Calculated properties

Task: estimate the DFT (r2SCAN) result for LaSiAs3 in Pna21.
Answer: pressure derivative of the band gap -60.4 meV/GPa, calculated slope of Eg versus the natural logarithm of volume 3.41 eV, calculated slope of the minimum direct gap vs. ln(V/V0) 0.65 eV and incompressibility K 56.5 GPa

Task: estimate the r²SCAN+rVV10 result for monoclinic C4H10Hg2O6P2 in P21/c.
Answer: elastic stiffness constant C11 42.5 GPa, elastic stiffness constant C12 32.8 GPa, elastic stiffness constant C13 31.7 GPa, elastic stiffness constant C22 61.8 GPa, elastic stiffness constant C23 33.2 GPa and elastic stiffness constant C33 55.1 GPa

Task: estimate the r²SCAN+U result for orthorhombic Ra2La2Mn4O11 (radium lanthanum manganese oxide) in Cmmm.
Answer: 5d orbital population per La atom (occupied states) 1.2, DOS-weighted average of E − E_VBM over occupied La 5d states -3.51 eV, 4f orbital population per La atom (occupied states) 0.2, DOS-weighted average of E − E_VBM over occupied La 4f states -2.44 eV, 3d orbital population per Mn atom (occupied states) 4.9 and DOS-weighted average of E − E_VBM over occupied Mn 3d states -3.88 eV

Task: estimate the DFT (r2SCAN) result for hexagonal intermetallic GdYPt4Sn2 in P-6m2.
Answer: average Bader charge of Gd 1.71 e, average Bader charge of Y 1.84 e, average Bader charge of Pt -1.20 e and average Bader charge of Sn 0.62 e

Q: What does r²SCAN+U give for tetragonal Mg14ZnMnO16 (magnesium zinc manganese oxide) in P4/mmm?
A: The pressure derivative of the band gap is 24.7 meV/GPa, the calculated slope of Eg versus the natural logarithm of volume is -4.13 eV, the fractional change in magnetic moment per fractional change in volume is 0.05 and the incompressibility K is 167 GPa.

Q: What does DFT (r2SCAN) give for tetragonal Eu2PtN2 (europium platinum nitride) in I4/mmm?
A: The calculated energy gap is 0.00 eV.

Q: What does DFT (r2SCAN) give for monoclinic Ba3CaSb2O9 in C2/c?
A: The theoretical density is 5.98 g/cm³.

Q: What does DFT (r2SCAN) give for SrMg2Sn4 in C2/c?
A: The Mg–Sn nearest-neighbor distance is 2.97 angstrom, the dNN(Sn–Sn) is 2.99 angstrom and the Sr–Sn nearest-neighbor distance is 3.39 angstrom.

Q: What does DFT (r2SCAN) give for Ir-193 Mossbauer data on monoclinic intermetallic LaMg3Ir2 in C2/m?
A: The ⟨δ⟩ relative to Ir metal is 1.84 mm/s.

Task: estimate the DFT (r2SCAN) result for cubic ordered Ba0.5Sr0.5Sn2 in F-43m.
Answer: dNN(Sn–Sn) 3.09 angstrom, Ba–Sn nearest-neighbor distance 3.78 angstrom and Sr–Sn nearest-neighbor distance 3.81 angstrom

Task: estimate the r²SCAN+rVV10 result for monoclinic Ag2InTe3 (silver indium telluride) in Cc.
Answer: modulus of elasticity in shear 8.2 GPa, Young's modulus 23.1 GPa, Poisson ratio 0.42, theoretical density 6.11 g/cm³, incompressibility K 46.3 GPa and universal anisotropy index A^U 1.6

Task: estimate the DFT (r2SCAN) result for cubic intermetallic AuZn in P213.
Answer: bare intraband plasma frequency ħω_p 6.84 eV, localized surface plasmon resonance quality factor −ε1/ε2 at 633 nm 0.75, solar-weighted absorptance of an optically thick sample 24 %, visible light transmission (VLT) through a 10 nm film 18 % and average interband contribution to Im(ε) in the 800–2500 nm range 54